With GGA-PBEsol, we obtain for GaInSb$_{2}$ (Pmn2$_{1}$) an atomic volume of 31.5 Å³/atom.